Calculated properties

| formula | space group | method | net magnetic moment μ [μ_B/atom] |
|---|---|---|---|
| CoRuNi2 | Pm | r2SCAN meta-GGA | 0.89 |